Calculated properties

| Formula | Symmetry | System | Method | Result |
|---|---|---|---|---|
| CrCo<sub>2</sub>B<sub>4</sub> | #71 | - | HSE | density of states within about 0.2 eV of the Fermi level 0.237 states/eV per atom |
| Hf<sub>4</sub>B<sub>2</sub>GeZn | #187 | - | PBEsol+SOC | density of states within about 0.2 eV of the Fermi level 0.595 states/eV per atom |
| In<sub>4</sub>AlN<sub>4</sub>Sb | #160 | (0001) in-plane biaxial strain of -2% | GGA-PBEsol | density of states within about 0.2 eV of the Fermi level 0.159 states/eV per atom; energy relative to the unstrained cell 9.690 meV/atom; mean in-plane stress, positive in tension -4.422 GPa |
| Ni<sub>7</sub>GeAs<sub>2</sub> | #139 | - | r²SCAN | density of states within about 0.2 eV of the Fermi level 0.439 states/eV per atom |
| HfFePb<sub>2</sub>O<sub>6</sub> | #225 | - | GGA-PBEsol | density of states within about 0.2 eV of the Fermi level 0.367 states/eV per atom; spin polarisation near the Fermi level -100 %; largest spin moment on one atom 1.585 μB |
| Ga<sub>3</sub>AlBSb<sub>5</sub> | #160 | (0001) in-plane biaxial strain of +2% | HSE | density of states within about 0.2 eV of the Fermi level 0.034 states/eV per atom; energy relative to the unstrained cell 8.357 meV/atom; mean in-plane stress, positive in tension 2.414 GPa |
| famatinite (Cu<sub>3</sub>SbS<sub>4</sub>) | - | +1.6% strain along the [110] axis, no transverse cell relaxation | GGA-PBEsol | density of states within about 0.2 eV of the Fermi level 0.274 states/eV per atom; energy relative to the unstrained cell 1.692 meV/atom; uniaxial stress, positive in tension 1.903 GPa |
| CrRh<sub>5</sub> | #123 | [100] axis strained uniaxially by -2.4% | r²SCAN | density of states within about 0.2 eV of the Fermi level 1.081 states/eV per atom; energy relative to the unstrained cell 11.75 meV/atom; uniaxial stress, positive in tension -12.02 GPa |